Calculated properties

Ba2CoAuN in P4/mmm; r2SCAN+rVV10; atomic volume: 23.0 A^3/atom
Pd2Ge in P4/nmm; r2SCAN+SOC; atomic volume: 15.5 A^3/atom
Sr2Ir2GaSn in P4mm; LDA; atomic volume: 23.2 A^3/atom
MoPd2Au2 in P-3m1; HSE06; atomic volume: 16.0 A^3/atom